[rev-vdW-DF2] CH3C adsorbed at the (011) face of IrSi with Si termination (axis convention b < a < c): shortest bond from adsorbate C to surface Ir = 1.92 Å, C-C bond length within the adsorbate = 1.47 Å, longest C-H bond length within the adsorbate = 1.11 Å
[rev-vdW-DF2] CF2C(O)CC(CF3)O adsorbed on Ir(211): shortest bond from adsorbate C to surface Ir = 1.96 Å, shortest bond from adsorbate O to surface Ir = 2.00 Å, longest O-C bond length within the adsorbate = 1.30 Å, longest C-C bond length within the adsorbate = 1.55 Å, longest C-F bond length within the adsorbate = 1.38 Å
[rev-vdW-DF2] CHCCHCC on the mixed aluminum/iridium-terminated IrAl (110) surface: shortest bond from adsorbate C to surface Ir = 1.98 Å, shortest bond from adsorbate C to surface Al = 2.16 Å, longest C-C bond length within the adsorbate = 1.44 Å, longest C-H bond length within the adsorbate = 1.10 Å